First-principles data

Formula	Space group	System	Functional	Remark	Result
wurtzite-derived BeSiN2	-	Al_Si	r²SCAN with HSE06 band edges	further charges may be stable	transition level above valence band (0/-1) 0.82 eV; transition level below conduction band (0/-1) 5.68 eV
CuAu-I In0.5Al0.5As	-	Mg_Al	r²SCAN+rVV10 with HSE06 band edges	-	transition level above valence band (0/-1) 0.04 eV; transition level below conduction band (0/-1) 1.49 eV
Ge4Se9	Pca21, no. 29	V_Se, crystallographic site 4a located at 0.15, 0.3, 0.09	r²SCAN+rVV10 with HSE06 band edges	further charges may be stable	transition level above valence band (0/-1) 1.71 eV; transition level below conduction band (0/-1) 0.57 eV; transition level above valence band (-1/-2) 1.86 eV; transition level below conduction band (-1/-2) 0.41 eV
ZnPtF6 (zinc platinum fluoride)	R-3, no. 148	Li_Zn	HSE06	further charges may be stable	transition level above valence band (0/-1) 0.66 eV; transition level below conduction band (0/-1) 3.70 eV
HfSiO4	I41/amd	O vacancy	r2SCAN	-	transition level above valence band (+2/0) 2.45 eV; transition level above valence band (0/-2) 5.48 eV
ordered MgTe0.5Se0.5	I-42d, no. 122	V_Te	HSE06	-	transition level above valence band (+2/0) 1.81 eV; transition level below conduction band (+2/0) 1.46 eV; transition level above valence band (0/-1) 3.10 eV; transition level below conduction band (0/-1) 0.17 eV
Li4WO5 (lithium tungsten oxide)	P-1, no. 2	N_O, 2i Wyckoff site with reduced coordinates (0.17, 0.81, 0.57)	HSE06	-	transition level above valence band (+3/+2) 1.07 eV; transition level below conduction band (+3/+2) 3.99 eV
YOF	P21/c, no. 14	Y_i	DD-RSH-CAM	-	transition level above valence band (+3/+2) 5.47 eV; transition level below conduction band (+3/+2) 3.14 eV; transition level above valence band (+2/+1) 6.10 eV; transition level below conduction band (+2/+1) 2.51 eV; transition level above valence band (+1/0) 7.23 eV; transition level below conduction band (+1/0) 1.37 eV